Simulation summary

* amorphous SiO2 with 4.1 OH per nm², reaction C2H2N3* + H2 → triazole + H* at a full inhibitor layer of 1,2,4-triazole (bound by triazole + OH* → C2H2N3* + H2O; 3.4 per nm²), 1.45 nm² cell: r2SCAN+rVV10 (remark: one patch of a glass that a learned potential made; the slab has a lower form) dTS(H–N) of the bond formed in the reaction 1.24 Å, dTS(H–Si) of the bond formed in the reaction 1.71 Å, transition-state distance of the cleaved H-H bond 1.04 Å, dTS(N–Si) of the bond cleaved in the reaction 1.86 Å, lower bound on ν_imag of the transition state 927 1/cm, zero-point energy correction to the transition-state energy relative to the separated reactants 0.15 eV
* hydroxylated m-ZrO2(-111), bridging OH coverage 4.5 nm⁻², tetrakis(dimethylamido)hafnium adsorbed on a full inhibitor layer of aniline (bound by aniline + OH* → C6H6N* + H2O; 2.3 per nm²), less one molecule per cell,, 1.33 nm² cell: transition-state theory on ωB97M-V//r2SCAN+rVV10 (remark: not checked against measurements; with estimated vibrations) Arrhenius parameter Ea of molecular desorption at 250 °C 1.16 eV, log10 k_des (k_des in s⁻¹) for desorption of the intact molecule at 150 °C 5.2, log10 k_des (k_des in s⁻¹) for desorption of the intact molecule at 250 °C 7.9, log10 k_des (k_des in s⁻¹) for desorption of the intact molecule at 350 °C 9.7
* W in Im-3m, sulfur on a tungsten site at a coherent twin boundary (CTB) on (112): PBEsol on r2SCAN geometries (remark: not checked against measurements; the reference site may not be converged; a lower structure may be missing) ΔE_seg (site adjacent to the fault plane, nearest position, negative = segregation favored) -0.081 eV, E_seg at the most stable site near the fault, negative for binding -0.581 eV
* non-crystalline SiCN hydrogenated to 39 at.% H (cell formula Si36N22C28H54), reaction Si-C + H2 → Si-H + H-C of one molecule with one Si-C bond, mean over 3 typical bonds: r2SCAN+rVV10 (remark: barely checked against measurements; the glass is a bond-switching model; probably about 0.2 eV too low, to judge by coupled cluster on molecules) energy of the activated complex relative to the free gas and the bare glass 3.25 eV, activation energy Ea from the lowest-energy pre-reaction state at the bond 3.29 eV
* gas-phase reaction MoCpH(CO)3 → MoCp(CO)3 + H: r2SCAN-D4//PBE0-D3(BJ) (remark: not checked against measurements) enthalpy of bond dissociation at 298 K 275.8 kJ/mol
* gas-phase dissociative electron attachment e⁻ + Ge(NHMe)(NEtMe) → Ge(NHMe)⁻ + NEtMe: ωB97M-V//ωB97X-D3(BJ) (remark: not checked against measurements; a ground state's spin is unsure) thermodynamic energy threshold E_thr at 0 K 2.82 eV
* HfCl4 adsorbed on Si(110), with one H on each top Si atom, coverage 0.80 per nm², intact: RPA+rSE@PBEsol//r2SCAN+rVV10 (remark: not checked against measurements) adsorption energy, negative when adsorption is favourable -0.38 eV
* H_i in amorphous InGaZnO4 generated with a cooling rate of 3 K/ps, charge -1, as a hydroxyl whose O is bonded to Zn at 2.02 Å, In at 2.17 Å, In at 2.32 Å, with the next O 1.84 Å from H: r²SCAN (remark: a learned potential made the glass; this method's wavenumbers just missed their lab check) ω(O-H), harmonic stretch 3253 1/cm, O-H bond length 0.990 Å, Bader charge of the hydrogen atom 0.61 e
* CH2CH2CH2CHCH ring adsorbed on Al/Ni-terminated NiAl(110): detailed balance with unit sticking on rev-vdW-DF2 (remark: this method missed its lab check on binding energies) log₁₀ of the desorption rate coefficient in s⁻¹ at 200 °C 11.1, log₁₀ of the desorption rate coefficient in s⁻¹ at 300 °C 11.9, log₁₀ of the desorption rate coefficient in s⁻¹ at 400 °C 12.4
* H/Ru(0001) (1 ML, fcc hollow), C atom (in CH3O; bonded to 3 H and O) of reacted HCHO (turned into CH3O (with H from the slab, on Ru)), coverage 0.99 per nm²: RPBE ΔSCF on r2SCAN+rVV10 geometries (remark: not checked against measurements; other products may be lower) C 1s binding energy shift relative to C bonded to 2 H and O in gas-phase HCHO, with the work function of the adsorbate-free surface added -3.65 eV
* As1 Ga1, P_Ga defect, neutral, 1e20 defects/cm³: r2SCAN + T-matrix and Boltzmann transport (remark: this method missed its lab check) average phonon-defect scattering rate at 0.5 THz due to the mass difference only 0.0033 ns⁻¹, average phonon-defect scattering rate at 1 THz due to the mass difference only 0.061 ns⁻¹, average phonon-defect scattering rate at 1.5 THz due to the mass difference only 0.41 ns⁻¹, average phonon-defect scattering rate at 2 THz due to the mass difference only 2.6 ns⁻¹, average phonon-defect scattering rate at 3 THz due to the mass difference only 18 ns⁻¹, average phonon-defect scattering rate at 4 THz due to the mass difference only 3.4 ns⁻¹
* gaseous MoCl(NH2)4: ωB97M-V//PBE0-D3(BJ) ground-state spin multiplicity (2S+1) 2
* amorphous TiO2 surface with an OH density of 4.1 nm⁻², reaction O-H* + MoO2Cl2 → O-MoO2Cl* + HCl at a full inhibitor layer of aniline (bound by aniline + OH* → C6H6N* + H2O; 2.7 per nm²), 1.46 nm² cell, gas at 10 Pa: transition-state theory on rev-vdW-DF2//r2SCAN+rVV10 (remark: not checked against measurements; one patch of a glass that a learned potential made; with estimated vibrations) lg(r_net / s⁻¹) per site, competing pathways excluded, T = 250 °C 4.2, lg(r_net / s⁻¹) per site, competing pathways excluded, T = 400 °C 4.1, lg(r_net / s⁻¹) per site, competing pathways excluded, T = 550 °C 3.8
* one Mo atom on free-standing pristine monolayer GaSe: rev-vdW-DF2 on r2SCAN+rVV10 geometries (remark: the same calculation in r2SCAN+rVV10 missed its lab check; the top is a crossing of two electronic states) ETS (through-sheet penetration, free atom = 0) -0.66 eV
* non-crystalline In–Ga–Zn oxide with [In]:[Ga]:[Zn] = 1:4:1, Ga atom (neighbours O at 1.81, 1.83 and 1.88 Å; nearest metal Zn at 2.88 Å; 1.75 Å from the defect) with the most spin in its sphere at an O vacancy holding one H (charge 0; as H on metal; the missing O was bonded to 1 In, 1 Ga and 1 Zn; nearest metals Ga at 1.7 Å, In at 1.8 Å, Zn at 2.1 Å, Ga at 3.5 Å and Zn at 3.6 Å): HSE06 on r2SCAN geometries (remark: a learned potential made the glass; it may ionize in a larger cell; this form is never the stable one in HSE06) s-channel spin population in the atom's projector augmented-wave sphere 0.060 electrons, p spin population ρp inside the atom's PAW sphere 0.076 electrons, spin-up minus spin-down d occupation in the atom's PAW sphere 0.011 electrons
* t-Te, Ta_i defect: DD-RSH-CAM (remark: a lower state may be missing; a charge may not be stable; this method missed its lab check) most positive stable charge state 3 e, lowest stable defect charge state -1 e
* CH3 adlayer on the Si/Ti-terminated Ti5Si3(0001) surface, 1.44 nm² cell: optB88-vdW//rev-vdW-DF2 (remark: not checked against measurements) mean adsorption energy per adsorbate at 2.8 per nm² (negative values mean binding) -2.78 eV
* gas-phase abstraction TaH3Cp2 + H → TaH2Cp2 + H2: r2SCAN-D4//ωB97X-D3(BJ) (remark: the same calculation in ωB97M-V missed its lab check on transition metals' reaction enthalpies; strong spin-orbit coupling is left out) heat of reaction ΔH at 298 K -168.6 kJ/mol
* the aqueous cleavage of the Si-O bond of SiF3-OH by OH⁻, 3 further explicit waters, etchant at 1 mol/L, associative path: PBE0-D3(BJ)/SMD//B3LYP-D4 (remark: this method missed its lab check; the change with temperature is unreliable) log10 of the pseudo-first-order Eyring rate constant per bond in s⁻¹ at 80 °C and 1 mol/L etchant 3.0
* coincidence interface of Cu(111) with Ti-terminated TiN(111), matched at 4:3 surface cells, rotated by 30°, TiN strained by -2.4% and -2.4%: r²SCAN (remark: an idealized interface) r_min(Cu–N) across the interface 3.52 Å, r_min(Cu–Ti) across the interface 2.50 Å
* clean Al(111), Cl atom (in Cl2MoO; bonded to Mo) of the adsorbed product of the step MoO2Cl2 → MoOCl2* + O*, coverage 0.91 per nm²: r2SCAN ΔSCF on r2SCAN+rVV10 geometries (remark: its lab check passed, but had no case like this; the product may have lower forms) Cl 2p3/2 core-level binding energy (CLBE, Fermi-level reference, aligned to one measured peak) 198.14 eV
* 5-layer WS2 with AbA BcB AbA BaB AbA stacking, sites lettered from the bottom, anions in capitals: optB86b-vdW (remark: not checked against measurements) calculated band gap 1.09 eV
* C49 HfSi2 in Cmcm, r2SCAN structure, axes c < a < b: r2SCAN + spin-orbit coupling ballistic-limit conductance per cross-sectional area, current crossing the (001) plane 0.406 ×10¹⁵ S/m², ballistic-limit conductance per cross-sectional area, current crossing the (100) plane 0.354 ×10¹⁵ S/m², ballistic-limit conductance per cross-sectional area, current crossing the (010) plane 0.216 ×10¹⁵ S/m², ballistic-limit conductance per cross-sectional area, current crossing the (110) plane 0.348 ×10¹⁵ S/m², ballistic-limit conductance per cross-sectional area, current crossing the (101) plane 0.376 ×10¹⁵ S/m², ballistic-limit conductance per cross-sectional area, current crossing the (011) plane 0.399 ×10¹⁵ S/m²
* gaseous tetrafluoroethylene (C2F4), C atom (bonded to 2 F and C; one of 2 alike), isolated molecule: HSE06 ΔSCF on r2SCAN+rVV10 geometries C 1s binding energy (referenced to the vacuum level, calibrated to one measured line) 296.51 eV, carbon 1s core-electron binding energy shift (ΔCEBE) from C bonded to 4 H in gaseous CH4 5.67 eV